Simulation summary

| crystal | symmetry | case | theory | result | experiment |
|---|---|---|---|---|---|
| Sn$_{2}$Si$_{5}$C$_{5}$ | Cm | - | PBEsol | density of states within about 0.4 eV of the Fermi level 0.186 states/eV per atom | - |
| α-elemental tin(1 1 0) slab | - | H-terminated 11.8 Å slab | LDA | ionization potential 4.56 eV | - |
| HfTiSi4 | P21/m | - | PET-MAD-S 1.6 (machine-learned potential) | energy of formation -0.54 eV per atom | - |
| defect chalcopyrite cadmium aluminum selenide | I$\bar{4}$ | - | r2SCAN | lattice constant a 5.821 Å; lattice constant c 10.76 Å | a = 5.747, c = 10.68 Å (defect chalcopyrite, 298 K) |